Computed values

pristine NiSi(010) in the Pnma setting with b as the smallest lattice parameter, surface Ni atom (bonded to 5 Si, and to Al of the adsorbate; 0.1 Å below the adsorbate-free surface's top heavy atom) beside reacted AlEt3 (split into C4H10Al (on Ni) and C2H5 (on Si)), coverage 0.89 × 10¹⁴ cm⁻² | RPBE ΔSCF on r²SCAN+rVV10 geometries (remark: its lab check passed, but had no case like this; the thin slab distorts; the surface is metastable, as it has a lower form; its calibration, in a metal, may not carry over; other products may be lower) | Ni 2p3/2 core-level binding energy (CLBE, Fermi-level reference, aligned to one measured peak): 853.15 eV
clean (110)-oriented NiAl surface, surface Ni atom (bonded to 6 Al and 4 Ni, and to C of the adsorbate; level with the adsorbate-free surface's top heavy atom) beside reacted Mo(CO)6 (split into C5MoO5 (on Al and Ni) and CO (on Ni)), coverage 1.08 × 10¹⁴ cm⁻² | r²SCAN ΔSCF on r²SCAN+rVV10 geometries (remark: its lab check passed, but had no case like this; other products may be lower) | Ni 2p3/2 core-level binding energy (CLBE, Fermi-level reference, aligned to one measured peak): 853.76 eV | Ni 2p3/2 core-level shift with respect to the substrate line: 0.88 eV | Ni 2p3/2 CLS in the initial-state approximation, relative to the substrate peak: 0.95 eV | final-state component of the Ni 2p3/2 CLS (referenced to the substrate line): -0.07 eV
gaseous tetracarbonylnickel (Ni(CO)4), Ni atom (bonded to 4 C), molecule in vacuo | RPBE ΔSCF on r²SCAN+rVV10 geometries (remark: its lab check passed, but lacked some of these elements; its calibration, in a metal, may not carry over; less sure for a transition metal in a compound) | Ni 2p3/2 BE (vs. E<sub>vac</sub>, one-point calibration to experiment): 861.64 eV